{"formula": "MoTaW₆", "sg": "R-3m", "xc": "r2SCAN", "cell length a [Å]": 4.506, "c lattice constant [Å]": 22.03, "volumetric mass density [g/cm^3]": 17.74, "mean NN distance [Å]": 2.732, "shortest bond length from W to its first coordination sphere [Å]": 2.727, "longest center-to-vertex distance in the W coordination polyhedron [Å]": 2.782}
{"formula": "ordered PtNiGe₀.₇₅Si₁.₂₅", "sg": "Pm", "case": "uniaxial strain ε = +2.4% along [010]", "xc": "PBEsol", "cell length a [Å]": 5.360, "lattice parameter b [Å]": 3.584, "c lattice constant [Å]": 11.62, "volumetric mass density [g/cm^3]": 10.22, "mean NN distance [Å]": 2.358, "shortest bond length from Ni to its first coordination sphere [Å]": 2.295}
{"formula": "PtAgRhAl", "sg": "Pmmm", "xc": "r2SCAN", "remark": "doubtful", "cell length a [Å]": 3.563, "lattice parameter b [Å]": 4.079, "c lattice constant [Å]": 4.090}
{"formula": "rock-salt SSr", "sg": "Fm-3m", "case": "under 3 GPa pressure", "xc": "r2SCAN", "cell length a [Å]": 5.944, "volumetric mass density [g/cm^3]": 3.785, "mean NN distance [Å]": 2.972, "shortest bond length from Sr to its first coordination sphere [Å]": 2.972, "longest center-to-vertex distance in the Sr coordination polyhedron [Å]": 2.972, "volume strain ε_V [%]": -4.995, "experiment": "SSr (Fm-3m) at ambient pressure: a = 6.019 Å; SSr (NaCl type, Fm-3m) at ambient pressure: density = 3.7 g/cm³"}